PET-OMAD-S (machine-learned potential) predicts that Zr5C4 (zirconium carbide) in R-3m (remark: without LO-TO splitting) has a highest optical phonon frequency at Γ of 635 1/cm.
PBEsol+DMFT predicts that a Co atom occupying a Ni lattice site (Co_Ni) in intermetallic SrNi2Zn3 in P6/mmm (1 in 12) has a largest long-lived d-shell local moment in the paramagnetic state of 0.372 μB and a largest unscreened (instantaneous) d-shell local moment of 1.351 μB.
r2SCAN+rVV10 predicts that the neutral O vacancy (V_O) in quadruple perovskite Fe4Cu3CdO12 (40-atom cell) has a mean density of states in a window of roughly ±0.4 eV centred on E_F of 0.196 states/eV per atom, an electron spin polarization in an energy window around E_F of 6.67 %, a net spin magnetic moment per cell of 27.98 μB and a maximum atom-resolved spin moment of 3.659 μB.
HSE06 hybrid DFT predicts that the (100) face of mercury selenide (HgSe) in Pmn21 (7.9 Å film) (remark: doubtful: a label or description may not fit the structure that was computed) has a calculated VBM–CBM gap of 1.14 eV. Measurements on bulk HgSe (F-43m) find a band gap of 0.0 eV (zero-gap material).